Simulation summary

r2SCAN meta-GGA predicts that Ta3W (Immm) has a spectral reflectance R(λ) at 450 nm of 49 %, a spectral reflectance R(λ) at 550 nm of 48 %, a spectral reflectance R(λ) at 633 nm of 49 % and a spectral reflectance R(λ) at 650 nm of 50 %. r2SCAN meta-GGA gives Mg2Ir12Si7 (P-6) a spectral reflectance R(λ) at 450 nm of 48 %, a spectral reflectance R(λ) at 550 nm of 49 %, a spectral reflectance R(λ) at 633 nm of 52 % and a spectral reflectance R(λ) at 650 nm of 53 %. r2SCAN meta-GGA predicts that Pt2HfIn (P6_3/mmc) has a spectral reflectance R(λ) at 450 nm of 44 %, a spectral reflectance R(λ) at 550 nm of 34 %, a spectral reflectance R(λ) at 633 nm of 35 % and a spectral reflectance R(λ) at 650 nm of 36 %. r2SCAN meta-GGA predicts that NiPdCuSn (I-4m2) has a spectral reflectance R(λ) at 450 nm of 53 %, a spectral reflectance R(λ) at 550 nm of 54 %, a spectral reflectance R(λ) at 633 nm of 56 % and a spectral reflectance R(λ) at 650 nm of 56 %. r2SCAN+U+rVV10 gives Cs2CoBr4Cl2 (Immm) a spectral reflectance R(λ) at 450 nm of 18 %, a spectral reflectance R(λ) at 550 nm of 9 %, a spectral reflectance R(λ) at 633 nm of 5 % and a spectral reflectance R(λ) at 650 nm of 5 %. r2SCAN meta-GGA gives NiRhIr (I4mm) a spectral reflectance R(λ) at 450 nm of 75 %, a spectral reflectance R(λ) at 550 nm of 75 %, a spectral reflectance R(λ) at 633 nm of 78 % and a spectral reflectance R(λ) at 650 nm of 78 %. r2SCAN meta-GGA gives FeIr3Al2 (P4/mmm) a spectral reflectance R(λ) at 450 nm of 50 %, a spectral reflectance R(λ) at 550 nm of 47 %, a spectral reflectance R(λ) at 633 nm of 46 % and a spectral reflectance R(λ) at 650 nm of 47 %. r2SCAN meta-GGA predicts that Sr2RhAu3In4 (P-4m2) has a spectral reflectance R(λ) at 450 nm of 56 %, a spectral reflectance R(λ) at 550 nm of 62 %, a spectral reflectance R(λ) at 633 nm of 67 % and a spectral reflectance R(λ) at 650 nm of 68 %. r2SCAN meta-GGA gives YZrPt (Pnma) a spectral reflectance R(λ) at 450 nm of 42 %, a spectral reflectance R(λ) at 550 nm of 47 %, a spectral reflectance R(λ) at 633 nm of 50 % and a spectral reflectance R(λ) at 650 nm of 50 %. r2SCAN meta-GGA gives Sr2Rh2ZnGa (Ibam) a spectral reflectance R(λ) at 450 nm of 58 %, a spectral reflectance R(λ) at 550 nm of 58 %, a spectral reflectance R(λ) at 633 nm of 62 % and a spectral reflectance R(λ) at 650 nm of 62 %. r2SCAN meta-GGA gives RbB6 (Pm-3m) a spectral reflectance R(λ) at 450 nm of 17 %, a spectral reflectance R(λ) at 550 nm of 3 %, a spectral reflectance R(λ) at 633 nm of 42 % and a spectral reflectance R(λ) at 650 nm of 59 %. r2SCAN meta-GGA predicts that BaYAu2 (P4/mmm) has a spectral reflectance R(λ) at 450 nm of 41 %, a spectral reflectance R(λ) at 550 nm of 33 %, a spectral reflectance R(λ) at 633 nm of 42 % and a spectral reflectance R(λ) at 650 nm of 46 %. r2SCAN meta-GGA predicts that Y2TaPt4Si3 (P-4m2) has a spectral reflectance R(λ) at 450 nm of 43 %, a spectral reflectance R(λ) at 550 nm of 42 %, a spectral reflectance R(λ) at 633 nm of 39 % and a spectral reflectance R(λ) at 650 nm of 39 %. r2SCAN meta-GGA gives Ca6Zn5Ge (Cmmm) a spectral reflectance R(λ) at 450 nm of 55 %, a spectral reflectance R(λ) at 550 nm of 55 %, a spectral reflectance R(λ) at 633 nm of 60 % and a spectral reflectance R(λ) at 650 nm of 61 %. r2SCAN meta-GGA gives LaNiRhGe2 (P4/nmm) a spectral reflectance R(λ) at 450 nm of 45 %, a spectral reflectance R(λ) at 550 nm of 53 %, a spectral reflectance R(λ) at 633 nm of 48 % and a spectral reflectance R(λ) at 650 nm of 47 %. r2SCAN meta-GGA predicts that Sc2HfCo (Pnma) has a spectral reflectance R(λ) at 450 nm of 52 %, a spectral reflectance R(λ) at 550 nm of 53 %, a spectral reflectance R(λ) at 633 nm of 54 % and a spectral reflectance R(λ) at 650 nm of 55 %. r2SCAN meta-GGA predicts that ScAu4Zn2Al (R-3m) has a spectral reflectance R(λ) at 450 nm of 63 %, a spectral reflectance R(λ) at 550 nm of 66 %, a spectral reflectance R(λ) at 633 nm of 68 % and a spectral reflectance R(λ) at 650 nm of 69 %. r2SCAN meta-GGA gives V2Os2Al (I4/mmm) a spectral reflectance R(λ) at 450 nm of 60 %, a spectral reflectance R(λ) at 550 nm of 58 %, a spectral reflectance R(λ) at 633 nm of 55 % and a spectral reflectance R(λ) at 650 nm of 54 %. r2SCAN meta-GGA predicts that Ta2Cr3Ga (R-3m) has a spectral reflectance R(λ) at 450 nm of 58 %, a spectral reflectance R(λ) at 550 nm of 60 %, a spectral reflectance R(λ) at 633 nm of 60 % and a spectral reflectance R(λ) at 650 nm of 60 %. r2SCAN meta-GGA gives ZrPdZn11 (C2/m) a spectral reflectance R(λ) at 450 nm of 52 %, a spectral reflectance R(λ) at 550 nm of 55 %, a spectral reflectance R(λ) at 633 nm of 58 % and a spectral reflectance R(λ) at 650 nm of 59 %. r2SCAN meta-GGA predicts that ZrNiRhZn (F-43m) has a spectral reflectance R(λ) at 450 nm of 49 %, a spectral reflectance R(λ) at 550 nm of 49 %, a spectral reflectance R(λ) at 633 nm of 38 % and a spectral reflectance R(λ) at 650 nm of 37 %. r2SCAN meta-GGA gives Hf2Pt9Bi (P4/mmm) a spectral reflectance R(λ) at 450 nm of 58 %, a spectral reflectance R(λ) at 550 nm of 57 %, a spectral reflectance R(λ) at 633 nm of 58 % and a spectral reflectance R(λ) at 650 nm of 57 %. r2SCAN meta-GGA predicts that La2Al7 (P-3m1) has a spectral reflectance R(λ) at 450 nm of 63 %, a spectral reflectance R(λ) at 550 nm of 66 %, a spectral reflectance R(λ) at 633 nm of 64 % and a spectral reflectance R(λ) at 650 nm of 64 %. r2SCAN meta-GGA predicts that Mg4Rh3Zn (I4/mmm) has a spectral reflectance R(λ) at 450 nm of 51 %, a spectral reflectance R(λ) at 550 nm of 63 %, a spectral reflectance R(λ) at 633 nm of 69 % and a spectral reflectance R(λ) at 650 nm of 69 %. r2SCAN meta-GGA gives MgPt4Zn2Ge (P4/mmm) a spectral reflectance R(λ) at 450 nm of 49 %, a spectral reflectance R(λ) at 550 nm of 49 %, a spectral reflectance R(λ) at 633 nm of 56 % and a spectral reflectance R(λ) at 650 nm of 57 %. r2SCAN meta-GGA gives Sc6SiAs2Te3 (C2/m) a spectral reflectance R(λ) at 450 nm of 36 %, a spectral reflectance R(λ) at 550 nm of 35 %, a spectral reflectance R(λ) at 633 nm of 38 % and a spectral reflectance R(λ) at 650 nm of 39 %. r2SCAN+rVV10 gives NaHgSb (P6_3mc) a spectral reflectance R(λ) at 450 nm of 56 %, a spectral reflectance R(λ) at 550 nm of 52 %, a spectral reflectance R(λ) at 633 nm of 49 % and a spectral reflectance R(λ) at 650 nm of 48 %. r2SCAN meta-GGA gives La2NiAu3Ga4 (P-4m2) a spectral reflectance R(λ) at 450 nm of 47 %, a spectral reflectance R(λ) at 550 nm of 58 %, a spectral reflectance R(λ) at 633 nm of 56 % and a spectral reflectance R(λ) at 650 nm of 56 %. r2SCAN+rVV10 gives PtIn6Bi2 (P-62m) a spectral reflectance R(λ) at 450 nm of 72 %, a spectral reflectance R(λ) at 550 nm of 75 %, a spectral reflectance R(λ) at 633 nm of 73 % and a spectral reflectance R(λ) at 650 nm of 72 %. r2SCAN meta-GGA gives Ti2NiPdAu2Al2 (P-4m2) a spectral reflectance R(λ) at 450 nm of 48 %, a spectral reflectance R(λ) at 550 nm of 42 %, a spectral reflectance R(λ) at 633 nm of 41 % and a spectral reflectance R(λ) at 650 nm of 41 %. r2SCAN meta-GGA predicts that ScMgAu2Ga2 (P-3m1) has a spectral reflectance R(λ) at 450 nm of 48 %, a spectral reflectance R(λ) at 550 nm of 47 %, a spectral reflectance R(λ) at 633 nm of 52 % and a spectral reflectance R(λ) at 650 nm of 53 %. r2SCAN meta-GGA predicts that Mg2Ir2Ge3 (C2/m) has a spectral reflectance R(λ) at 450 nm of 42 %, a spectral reflectance R(λ) at 550 nm of 43 %, a spectral reflectance R(λ) at 633 nm of 47 % and a spectral reflectance R(λ) at 650 nm of 48 %.